Calculated properties

Task: estimate the r2SCAN meta-GGA result for Hf3Fe2Rh in P4/mmm.
Answer: mean net atomic charge of Hf from Bader analysis 1.37 e, mean net atomic charge of Fe from Bader analysis -1.28 e and mean net atomic charge of Rh from Bader analysis -1.55 e

Task: estimate the r2SCAN+rVV10 result for AlB12H12 in P-1, no. 2.
Answer: mean net atomic charge of Al from Bader analysis 1.74 e, mean net atomic charge of B from Bader analysis 0.49 e and mean net atomic charge of H from Bader analysis -0.64 e

Q: What does r2SCAN meta-GGA give for Nb2GaN in P6_3/mmc, no. 194?
A: The mean net atomic charge of Nb from Bader analysis is 1.10 e, the mean net atomic charge of Ga from Bader analysis is -0.53 e and the mean net atomic charge of N from Bader analysis is -1.68 e.

Task: estimate the r2SCAN+rVV10 result for bismuth sulfide in C2/m, no. 12.
Answer: mean net atomic charge of Bi from Bader analysis 1.37 e and mean net atomic charge of S from Bader analysis -0.91 e